{"compound": "clean (010) face of orthorhombic NiSi (Pnma, shortest axis b)", "system": "C atom (bonded to 3 H and O) of intact adsorbed SiMe3(OMe), surface coverage 0.89 nm⁻²", "method": "PBEsol ΔSCF on r2SCAN+rVV10 geometries", "remark": "its lab check passed, but had no case like this; the thin slab distorts; the surface is metastable, as it has a lower form", "C 1s XPS peak position on a Fermi-referenced binding-energy scale calibrated with one measured line [eV]": 286.72}
{"compound": "HCN adsorbed on Si-terminated tetragonal MoSi2(112)", "method": "detailed balance with unit sticking on optB88-vdW//rev-vdW-DF2", "remark": "the same calculation in rev-vdW-DF2 missed its lab check on binding energies; the surface itself rearranges", "common logarithm of the desorption rate coefficient k_des in s⁻¹ at 200 °C": 1.0, "common logarithm of the desorption rate coefficient k_des in s⁻¹ at 300 °C": 3.9, "common logarithm of the desorption rate coefficient k_des in s⁻¹ at 400 °C": 5.9}
{"compound": "amorphous SiO2 terminated with free OH groups at 1.4 per nm²", "system": "etch step (*O)2SiF2 + HCl(g) → (*O)SiClF2 + *OH (HCl breaking the Si-O back bond; once the site has reacted with 1 HF), Si site with initial bond lengths Si-F 1.58, 1.58 Å and Si-O 1.59, 1.60 Å, breaking the 1.60 Å bond, 1.45 nm² cell", "method": "HSE06-D3(BJ)//r2SCAN+rVV10 with a ωB97M-V cluster correction", "remark": "not checked against measurements; one patch of a glass that a learned potential made; one site of one small amorphous model; the surface is metastable, as it has a lower form", "E_ads of the reactant (negative if bound) [eV]": -0.34, "energy of reaction (infinitely separated reactants to product) [eV]": 0.19}
{"compound": "gaseous RhCp(NCMe)⁻", "system": "doublet, anion of: (acetonitrile)(cyclopentadienyl)rhodium", "method": "r2SCAN-D4//ωB97X-D3(BJ)", "electronic spin-state splitting E_quartet − E_doublet [eV]": 0.87}
{"compound": "Si(100)-(2×1), with one OH and one H on each dimer, and every OH on the same side of the row", "system": "reaction Si-H* + Ru(EtCp)2 → Si-Ru(EtCp)* + EtCpH (Ru(EtCp)2 = bis(ethylcyclopentadienyl)ruthenium) at a full inhibitor layer of (dimethylamino)trimethylsilane (bound by SiMe3(NMe2) + H* → SiC3H9* + C2H7N; 3.4 per nm²), 1.18 nm² cell, gas at 10 Pa", "method": "transition-state theory on optB88-vdW//r2SCAN+rVV10", "remark": "not checked against measurements; crowded by its periodic images; from a constrained structure, not a true saddle; the final products' energy is unknown; with estimated vibrations", "log10(r_net / s⁻¹) per site at 150 °C, competing reactions neglected": -86.5, "log10(r_net / s⁻¹) per site at 250 °C, competing reactions neglected": -70.6, "log10(r_net / s⁻¹) per site at 350 °C, competing reactions neglected": -59.8}
{"compound": "clean (111) facet of Cu", "system": "reaction C2H3O2* + NH3 → AcOH + NH2* at a full inhibitor layer of acetic acid (bound by AcOH → C2H3O2* + ½ H2; 6.7 per nm²), 1.48 nm² periodic slab, gas held at 10 Pa", "method": "transition-state theory on optB88-vdW//r2SCAN+rVV10", "remark": "r2SCAN+rVV10 missed its lab check on layers' densities and losses; includes a rearrangement of the surface; other bonds change too", "Arrhenius activation energy of the reaction from the adsorbed state at 250 °C [eV]": 0.62, "log10 of the rate constant from the adsorbed state in s⁻¹ at 250 °C": 6.7}
{"compound": "missing O atom near the interface of amorphous SiO2 with amorphous InGaZnO4, atomistic model 2", "system": "2.1 Å into the amorphous InGaZnO4 from interface 2, total charge +1, reaction: H in the O vacancy → the vacancy + H on a nearby anion", "method": "r²SCAN", "remark": "one path at one site in one model; an end point may not be fully relaxed; may include a change elsewhere in the stack; the reactants have a lower arrangement; not checked against measurements", "forward activation energy [eV]": 1.02}
{"compound": "interstitial O in amorphous In-Ga-Zn oxide (In:Ga:Zn = 1:3:2)", "system": "at a site where it rests at charge 0 as a peroxide ion, with O bonded to Zn at 2.06 Å, In at 2.16 Å, Zn at 2.17 Å, and O bonded to Zn at 1.94 Å, Zn at 1.99 Å", "method": "r²SCAN", "remark": "a learned potential made the glass; not checked against measurements, and a related check on crystals missed; a single hole may be bound too weakly; one site in one model", "E_c − ε(0/1-) [eV]": 1.14, "E_c − ε(1-/2-) [eV]": 1.05, "ε(0/1-) − E_v [eV]": 0.48, "ε(1-/2-) − E_v [eV]": 0.57}
{"compound": "α-GeSe", "space_group": "Pnma", "system": "Zn on Ge's site, with the pure elements as reservoirs", "method": "rev-vdW-DF2 with HSE06 band edges", "remark": "not checked against measurements", "formation energy with the Fermi level at midgap [eV]": -0.09, "defect charge state q (E_F at midgap) [e]": 0.00}
{"compound": "cubic BaPdSi", "space_group": "P213, no. 198", "system": "r²SCAN geometry", "method": "r2SCAN + spin-orbit coupling + Boltzmann transport with a constant mean free path", "remark": "the same calculation in r2SCAN missed its lab check", "effective carrier density derived from the magnitude of the averaged Hall coefficient at 295 K [×10²² cm⁻³]": 0.420, "ratio of Hall mobility to mean free path (in nm) at 295 K [cm²/Vs]": 3.19}
{"compound": "Si0.25Ge0.75(001)(2×1) with chemisorbed H on all spectator sites", "system": "band of the rock of SiH3 bonded to Si (mixed with the motion of the slab's own bonds; 4 modes per cell) at the reacting site after the step Si2H6(g) → SiH3* + SiH3* (at the two atoms of one dimer (bare Si and bare Si)), cell covering 2.5 square nanometres", "method": "r2SCAN+rVV10", "remark": "not checked against measurements; this method's intensities are noisy on Si and Ge, and weak ones by twofold or more; the product may have lower forms", "integrated IR absorption intensity per cell, polarised along the surface normal [km/mol]": 0.4}
{"compound": "complexation reaction [NbO(OH)3(H2O)2] + HF ⇌ [NbOF(OH)2(H2O)2] + H2O in aqueous medium", "method": "DLPNO-CCSD(T)/CBS//B3LYP-D4 plus ωB97M-V/SMD solvation with no outer waters", "remark": "not checked against measurements, and ωB97M-V/SMD's mean absolute error on binding constants is 8.1 log units", "common logarithm of the reaction equilibrium constant at 25 °C": 9.3}
{"compound": "amorphous In-Ga mixed oxide with a molar In-to-Ga ratio of 1:1", "system": "Ga atom (with a share of the trapped electrons; neighbours O at 1.89, 1.90 and 1.92 Å; nearest metal Ga at 2.50 Å; 1.72 Å from the defect) at an O vacancy (charge 0; the missing O was bonded to 3 Ga; nearest metals Ga at 1.5 Å, Ga at 1.7 Å, Ga at 2.5 Å, In at 3.0 Å and Ga at 3.3 Å)", "method": "HSE06 on r2SCAN geometries", "remark": "such values missed their lab check; a learned potential made the glass", "C_Q (e²qQ/h) of ⁷¹Ga [MHz]": 15.0, "electric field gradient asymmetry parameter": 0.80}
{"compound": "aqueous Ge(GeH3)2F-GeH3", "system": "before any attack on the bond shown by the dash", "method": "B3LYP-D4/C-PCM", "Ge–Ge distance to the leaving group [angstrom]": 2.447}
{"compound": "MgO", "system": "arsenic replacing oxygen, defect density 1e20 cm-3, +1 charge state, 2 unpaired spins, electron-phonon scattering not included", "method": "PBEsol (partly with r2SCAN force constants) + T-matrix and Boltzmann transport", "remark": "the same calculation in r2SCAN missed its lab check on dopants that give free carriers; the defect's scattering is probably a little low; leaves out scattering by the defect's spin or reorientation", "mean phonon scattering rate at 2 THz due solely to defect-induced IFC changes [ns⁻¹]": 1.4, "mean phonon scattering rate at 3 THz due solely to defect-induced IFC changes [ns⁻¹]": 8.5, "mean phonon scattering rate at 4 THz due solely to defect-induced IFC changes [ns⁻¹]": 36, "mean phonon scattering rate at 6 THz due solely to defect-induced IFC changes [ns⁻¹]": 290, "mean phonon scattering rate at 8 THz due solely to defect-induced IFC changes [ns⁻¹]": 200, "mean phonon scattering rate at 12 THz due solely to defect-induced IFC changes [ns⁻¹]": 270}
{"compound": "gaseous CoCl2(PH3)", "system": "name: dichloro(phosphine)cobalt", "method": "ωB97M-V//ωB97X-D3(BJ)", "remark": "a ground state's spin is unsure", "change in cation energy upon geometry optimization from the neutral structure [eV]": -0.25}